[transition-state theory on optB88-vdW//r2SCAN+rVV10 (no better than guessing on published processes)] bare Ru(0001) versus methylated amorphous SiO2 (a model of SiOCH), with 2.8 Si-CH3 and 1.4 OH per nm², initial uptake of bis(ethylcyclopentadienyl)ruthenium after the inhibitor trimethylamine (100 Pa; a layer with a one-molecule gap in each cell wherever it stays), precursor partial pressure 10 Pa (remark: r2SCAN+rVV10 missed its lab check on sticking probabilities; first steps on ideal surfaces, not a film's selectivity; one patch of a glass that a learned potential made; the limits are for a further step that takes 1 s or no time; the slab may have a lower form; this approach missed its lab check on selectivity; uptake on Ru(0001) may be too high; uptake on SiOCH may be too high): lower bound on the base-10 logarithm of the uptake rate on Ru(0001) relative to SiOCH at 150 °C = 14.4, upper bound on log10 of the uptake-rate ratio, Ru(0001) to SiOCH, at 150 °C = 18.1